Calculated properties

[r2SCAN ΔSCF on r2SCAN+rVV10 geometries] α-cristobalite SiO2(101) with 4.9 single silanols per nm², C atom (in C10H11HfO; bonded to H, 2 C and Hf; one of 10 alike) of the adsorbed product of the step O-Hf(C5H5)2Cl* + H2O → O-Hf(C5H5)2(OH)* + HCl (earlier: HfCp2Cl2 binds at O-H and loses Cl as HCl), coverage 0.61 per nm² (remark: its lab check passed, but had no case like this; the product may have lower forms): C 1s XPS binding energy referred to the vacuum level of the surface before adsorption and calibrated to a single measured peak = 290.35 eV